Computed values

Formula, Symmetry, Case, Method, Remark, Result
TiN, Fm-3m, "Bi_Ti, chemical potentials bounded by the elemental phases or spontaneous vacancy formation, competing compounds not considered", optB86b-vdW on r2SCAN geometries, not checked against measurements, "solution energy of Bi under Ti-rich conditions, relative to bulk Bi 8.57 eV; solution energy of Bi under N-rich conditions, relative to bulk Bi 6.06 eV"
"amorphous Si₃₀B₈O₇₂ (borosilicate glass, 4 B : 15 Si)", -, "one H2O molecule, energetically preferred site in one glass model, centered 2.14 Å from the nearest atom of the unperturbed network, closest approach O–B at 1.79 Å", r2SCAN on r2SCAN+rVV10 geometries, not checked against measurements; the glass is a bond-switching model, energy of solution from the gas phase (negative if energetically favourable) -0.36 eV
Ag, Fm-3m, "Na migration by the vacancy mechanism, on Ag's site, paired with a vacancy of Ag", RPBE on r2SCAN geometries, the same calculation in r2SCAN missed its lab check on differences between solutes, "Ea for diffusion, equilibrium cv 1.06 eV; diffusion activation energy at constant vacancy concentration 0.42 eV"
amorphous HfO₂ surface with 6.7 OH groups per nm², -, "band of the bend of OH bonded to two Hf (the 3rd highest in wavenumber of 5 such; 2 modes per cell) at the reacting site after the step O-H* + O-HfCl3* → (O)2HfCl2* + HCl (earlier: HfCl4 binds at O-H and loses Cl as HCl), A_cell = 1.2 nm²", DFT (PBEsol), "not checked against measurements; one small patch, and a learned potential made the glass; the product may have lower forms", infrared band strength per cell for out-of-plane polarisation 8.8 km/mol
H-terminated Ge(100)-(2×1) (one H per dimer atom), -, "etch step (*Ge)2(*GeH)GeCl + HF(g) → (*Ge)2GeClF + *GeH2 (HF breaking the Ge-Ge dimer bond), 1.28 nm² slab model", r2SCAN+rVV10, so low a frequency is only rough, ν_imag(TS) (lower bound) 174 cm-1
Ru, P6₃/mmc, "pair of substitutional molybdenum (replacing ruthenium) and interstitial carbon atoms, 96-site supercell, pair separation 4.53 Å, 1 common host neighbor, C coordinated by 6 Ru", PBEsol on rescaled r2SCAN geometries, not checked against measurements; may not be converged with the k-mesh, pair binding energy (positive when binding is favorable) 0.009 eV
an O vacancy near the interface of amorphous La2O3 on amorphous SiO2, -, "1.2 Å into the amorphous SiO2 from interface 1, total charge 0, reaction: Si-Si + H2 → Si-H + H-Si", r2SCAN meta-GGA, one path at one site in one model; may include a change elsewhere in the stack; not checked against measurements, "energy barrier from the initial state to the transition state 2.17 eV; barrier height for the reverse reaction 2.56 eV; reaction energy, ΔE -0.39 eV"
Rh(Me-amd)(CO)2 adsorbed on Rh(111) precovered with 5.7 NH per nm², -, "1.57 nm² cell, Me-amd: N,N'-dimethylacetamidinate", optB88-vdW//rev-vdW-DF2, the same calculation in rev-vdW-DF2 missed its lab check on clean surfaces; a ligand is bound by another atom than usual, adsorption energy difference from the bare surface (positive if weaker) 1.11 eV
Ru₂Al₃, I4/mmm, "vacancy-assisted Be migration, Al sublattice, paired with V_Al, rich limits at the elemental references or the onset of spontaneous vacancy formation, other compounds not considered", r2SCAN meta-GGA, this method missed its lab check; diffusion in real samples may be far faster, "activation energy of diffusion with equilibrium vacancies, Ru-rich 2.95 eV; activation energy of diffusion with equilibrium vacancies, Al-rich 4.23 eV"
sapphire (Al₂O₃), -, "Mg_Al-Hᵢ pair, N↑ − N↓ equivalent to 0 μB at q = 0 and 1 μB at q = -1, higher-lying local minimum at q = 0", HISS, "one charge is never the lowest (negative U); other motions may carry the capture; one vibration describes it poorly; from an extrapolated curve; such barriers missed their lab check, and real ones can be far lower", Marcus barrier for valence-band hole capture by the -1 charge state 0.31 eV
"silicon (110) terminated by hydrogen on each top silicon atom, then given 4.8 more hydrogen atoms per nm²", -, "recoil ejection of H from the surface, T = 0 K, cell area A = 1.25 nm², outward recoil ⊥ surface, outermost H bound to 1 surface Si", PBEsol on r2SCAN geometries, the same calculation in r2SCAN missed its lab check on differences between elements' cohesive energies, energy to remove a neutral H atom to infinity without relaxation 3.84 eV
ZnO, P63mc, "wurtzite structure, under a constant hydrostatic tension of 2 GPa, in tension along [0001], other stresses relaxed, stress and strain counted from the hydrostatic state", r2SCAN meta-GGA, not checked against measurements, "theoretical tensile strength, taken at the first true-stress peak 24.7 GPa; engineering strain at the peak of the tensile stress–strain curve 15 %"